First-principles data

r2SCAN+rVV10 run on Pbca-Hf0.5Zr0.5O2 (antipolar orthorhombic polymorph), -1% biaxial strain relative to the polar phase's (111) plane, lowest-energy orientation for this phase, one Hf16Zr16O64 SQS cell finished: effective coordination number of Hf = 6.9, mean bond distance of Hf to its bonded neighbours = 2.130 Å, effective coordination number of Zr = 6.8, mean bond distance of Zr to its bonded neighbours = 2.142 Å, effective coordination number of O = 3.5, mean bond distance of O to its bonded neighbours = 2.134 Å
r2SCAN+rVV10 run on Hf-doped SrTiO3 perovskite (1 Hf replacing Ti per 4 f.u.), pseudomorphic (001) film on LaNiO3, P4 symmetry (remark: not checked against measurements; for one orientation of the dopants) finished: effective coordination number of Hf = 5.9, maximum Hf displacement from the ideal position = 0.04 Å, average Ti–ligand bond length = 1.920 Å, minimum Ti bond distance d_min = 1.843 Å, effective coordination number of Ti = 5.6, maximum Ti displacement from the ideal position = 0.18 Å
r2SCAN+rVV10 run on tetragonal polymorph of Hf0.75Zr0.25O2 (P42/nmc), fully relaxed, single Hf24Zr8O64 SQS finished: effective coordination number of Hf = 6.6, mean bond distance of Hf to its bonded neighbours = 2.140 Å, effective coordination number of Zr = 6.7, mean bond distance of Zr to its bonded neighbours = 2.152 Å, effective coordination number of O = 3.3, mean bond distance of O to its bonded neighbours = 2.143 Å
r2SCAN+rVV10 run on polar orthorhombic (Pca21) HfO2 with uncompensated vacancies on 1.56% of the O sites, (001) film at 0% biaxial strain, Hf32O63 cell finished: effective coordination number of Hf = 6.7, mean bond distance of Hf to its bonded neighbours = 2.130 Å, effective coordination number of O = 3.4, mean bond distance of O to its bonded neighbours = 2.129 Å